Rh2AuIn [P4/mmm] / r2SCAN meta-GGA / net spin moment: 0.17 μB/atom
BCaMnO4 [Pnma, orthorhombic] / r2SCAN+U / formation energy from the elements: -2.76 eV/atom
CoCr3O12Y4 [P-1, triclinic] / r2SCAN+U / effective mass of holes in a direction inclined at 8° to [1−10]: 3.0 m₀ / effective mass of holes in a direction inclined at 19° to [110]: 4.9 m₀ / effective mass of holes at 17° to the c-axis: 6.2 m₀
BiPd5Se2 [I4/mmm, tetragonal] / r2SCAN+rVV10 / Pd 4d PDOS per atom integrated over occupied states: 9.2 / occupied Pd 4d band center relative to the Fermi level: -3.10 eV / Bi 6s PDOS per atom integrated over occupied states: 1.8 / occupied Bi 6s band center relative to the Fermi level: -11.36 eV / Bi 6p PDOS per atom integrated over occupied states: 3.0 / occupied Bi 6p band center relative to the Fermi level: -4.68 eV
Bi2Cs2InNa [Ibam, orthorhombic] / r2SCAN shifted to the HSE06 gap + SOC / refractive index in the long-wavelength limit: 3.37 / ε∞: 11.4 / refractive index at 589 nm: 3.14 / birefringence in the long-wavelength limit: 0.559 / birefringence Δn at 589 nm: 0.402 / photon energy at which the direct absorption coefficient reaches 1 μm⁻¹: 0.56 eV
Ag2Na2S4U [C2/m, monoclinic] / r2SCAN shifted to the HSE06 gap / RI at 589 nm (close to the ab-plane normal): 2.24 / principal refractive index at 589 nm (6° from a): 2.48 / refractive index along the b axis at 589 nm: 2.50
C12H12BiBr3N2 [P-1, triclinic] / r2SCAN+rVV10 / mean N Bader volume: 15.2 Å³ / mean H Bader volume: 6.4 Å³ / mean C Bader volume: 10.6 Å³ / mean Bi Bader volume: 21.6 Å³ / mean Br Bader volume: 40.2 Å³
Cs3PSe7Sn [P-1, triclinic] / r2SCAN + SOC / energy separation of the spin-split valence bands: 0.00 meV / valence-band spin-splitting coefficient α: 0.00 eV Å / SOC-induced conduction-band spin splitting: 0.00 meV / conduction-band spin-splitting coefficient α: 0.00 eV Å
Ni4Sn2Y3 [C2/m, monoclinic] / r2SCAN meta-GGA / Drude plasma energy ħΩ_p: 3.03 eV / root mean square (RMS) electron velocity on the Fermi surface: 3.59 ×10⁵ m/s / resistivity–mean free path product (ρλ): 21.3 ×10⁻¹⁶ Ω m² / ħω_p,min: 2.43 eV / largest principal plasma frequency: 3.90 eV / ρλ product along the best axis: 14.5 ×10⁻¹⁶ Ω m²
Th2Zn17-type Pr2Fe17 [R-3m] / r2SCAN meta-GGA / volume-normalised absorption cross-section of a small spherical particle in water over 400–700 nm: 14 μm²/μm³ / volume-normalised absorption cross-section of a small spherical particle in water over 700–1350 nm: 5.4 μm²/μm³
CaYSn2 [Amm2] / r2SCAN meta-GGA / Sn–Sn nearest-neighbor distance: 2.96 Å / shortest Ca–Sn bond length: 3.14 Å / shortest Y–Sn bond length: 3.20 Å
CuNi6Ta [P-6m2, hexagonal] / r2SCAN meta-GGA / real part of the dielectric constant at a wavelength of 633 nm: -5.3 / dielectric loss factor ε″ at 633 nm wavelength: 29
Sr4N2BrCl [P2/m] / r2SCAN meta-GGA / N 2p PDOS per atom integrated over occupied states: 4.9 / occupied N 2p band centre relative to the VBM: -0.33 eV / Br 4p PDOS per atom integrated over occupied states: 5.7 / occupied Br 4p band centre relative to the VBM: -4.37 eV / Cl 3p PDOS per atom integrated over occupied states: 5.8 / occupied Cl 3p band centre relative to the VBM: -4.66 eV
BaCo2P2 [I4/mmm, tetragonal] / r2SCAN meta-GGA / Ba-site Vzz: -10.9 ×10²¹ V/m² / barium electric field gradient (EFG) asymmetry parameter: 0.00 / absolute value of the nuclear quadrupole coupling constant of barium: 62.4 MHz / Ba NQR frequency ν_NQR (highest line): 31.2 MHz / Co-site Vzz: -1.80 ×10²¹ V/m² / cobalt electric field gradient (EFG) asymmetry parameter: 0.00
BaCu2EuF2Te2 [P4mm, tetragonal] / r2SCAN meta-GGA / average QTAIM charge of Ba: 1.54 e / average QTAIM charge of Eu: 1.58 e / average QTAIM charge of Cu: 0.22 e / average QTAIM charge of Te: -0.92 e / average QTAIM charge of F: -0.86 e
AgScY [I4mm, tetragonal] / r2SCAN meta-GGA / real part of the dielectric constant at a wavelength of 633 nm: 1.5 / dielectric loss factor ε″ at 633 nm wavelength: 18
LaN6Ti4 [Cmcm, orthorhombic] / r2SCAN meta-GGA / mean La Bader volume: 16.2 Å³ / mean Ti Bader volume: 7.6 Å³ / mean N Bader volume: 12.3 Å³
Ge4La2Rh3Ru [P-4m2, tetragonal] / r2SCAN meta-GGA / La 5d projected DOS at the Fermi level (states/eV per La atom): 0.53 / La 4f projected DOS at the Fermi level (states/eV per La atom): 0.066 / Ru 4d projected DOS at the Fermi level (states/eV per Ru atom): 0.46 / Rh 4d projected DOS at the Fermi level (states/eV per Rh atom): 0.33 / Ge 4s projected DOS at the Fermi level (states/eV per Ge atom): 0.023 / Ge 4p projected DOS at the Fermi level (states/eV per Ge atom): 0.19
AgCu4Ga3La2 [P-4m2, tetragonal] / r2SCAN meta-GGA / R at λ = 450 nm: 49 % / R at λ = 550 nm: 55 % / R at λ = 633 nm: 63 % / R at λ = 650 nm: 63 %
Rb3K3PbI8 [R-3m] / r2SCAN+rVV10 / absolute value of the nuclear quadrupole coupling constant of potassium: 0.668 MHz / K NQR frequency ν_NQR (highest line): 0.350 MHz / Pb-site Vzz: 0.57 ×10²¹ V/m² / lead electric field gradient (EFG) asymmetry parameter: 0.00
LaPdZn2 [Cmcm, orthorhombic] / r2SCAN meta-GGA / La 5d PDOS per atom integrated over occupied states: 2.7 / occupied La 5d band center relative to the Fermi level: -2.40 eV / La 4f PDOS per atom integrated over occupied states: 0.2 / occupied La 4f band center relative to the Fermi level: -1.76 eV / Pd 4d PDOS per atom integrated over occupied states: 9.4 / occupied Pd 4d band center relative to the Fermi level: -3.47 eV
Al2FeIr2MgTi2 [P-4m2, tetragonal] / r2SCAN meta-GGA / worst-axis ρ0λ: 27.3 ×10⁻¹⁶ Ω m²
Cs2SbTl [Imm2, orthorhombic] / r2SCAN+rVV10 / mh* along c: 0.64 m₀ / effective mass of holes in the a direction: 0.84 m₀ / hole eff. mass (b direction): 3.5 m₀
Ca2Ga7Ir [P-4m2, tetragonal] / r2SCAN meta-GGA / Ca 3d projected DOS at the Fermi level (states/eV per Ca atom): 0.27 / Ir 5d projected DOS at the Fermi level (states/eV per Ir atom): 0.80 / Ga 4s projected DOS at the Fermi level (states/eV per Ga atom): 0.044 / Ga 4p projected DOS at the Fermi level (states/eV per Ga atom): 0.24
Ca2RuIr3Ge4 [P-4m2] / r2SCAN meta-GGA / mean atomic volume: 18.0 Å³/atom
B2MgRu5Y2 [P4/mbm, tetragonal] / r2SCAN meta-GGA / formation energy from the elements: -0.33 eV/atom
C12H10BrN3O2S [P-1, triclinic] / r2SCAN+rVV10 / shortest C–Br bond length: 1.90 Å
Ce2Hf2O5S2 [I4/mmm, tetragonal] / r2SCAN meta-GGA / shortest Hf–O bond length: 1.94 Å / shortest Ce–O bond length: 2.58 Å / shortest Ce–S bond length: 2.94 Å
Li6NbO6Tl [R-3m, rhombohedral] / r2SCAN shifted to the HSE06 gap / real part of the refractive index at 589 nm with the electric field perpendicular to c: 2.19 / c-axis refractive index at 589 nm: 2.12
LaPtZn [P-6m2, hexagonal] / r2SCAN meta-GGA / mean atomic volume: 22.4 Å³/atom
KEuGeSe4 [P21/m] / r2SCAN+rVV10 / occupied Ge 4s band center relative to the Fermi level: -9.91 eV / Ge 4p PDOS per atom integrated over occupied states: 2.3 / Se 4p PDOS per atom integrated over occupied states: 4.6 / occupied Se 4p band center relative to the Fermi level: -2.41 eV
CaCo4B4 [P42/n] / r2SCAN meta-GGA / formation energy from the elements: -0.34 eV/atom